Simulation summary

According to r2SCAN+rVV10, a freestanding ZrO<sub>2</sub> membrane with (111) faces and 5 cation layers, derived from the polar oIII polymorph (Pca2_1) (polar axis c, with 3 H2O taken up on each face and 1 × (H⁺ taken off on the positive face and H⁺ added on the negative face) per 46 Å² cell) (remark: not checked against measurements; sensitive to the arrangement of H; the k-mesh can miss a band edge) has an E<sub>ea</sub> relative to the bulk conduction-band edge (positively polarised face) of 1.43 eV and an E<sub>ea</sub> relative to the bulk conduction-band edge (negatively polarised face) of 1.86 eV.
At the one-shot HSE06 on r2SCAN+rVV10 orbitals and geometries level, a freestanding Hf<sub>0.5</sub>Zr<sub>0.5</sub>O<sub>2</sub> membrane with (111) faces and 2 cation layers, derived from the polar oIII polymorph (Pca2_1) (polar axis c, Hf and Zr in alternate planes, with 4 H2O taken up on each face and 1 × (H⁺ taken off on the positive face and H⁺ added on the negative face) per 45 Å² cell) (remark: not checked against measurements; some molecules are loosely bound and turn easily; sensitive to the arrangement of H; the k-mesh can miss a band edge) shows an E<sub>ea</sub> relative to the bulk conduction-band edge (positively polarised face) of 1.14 eV and an E<sub>ea</sub> relative to the bulk conduction-band edge (negatively polarised face) of 0.11 eV.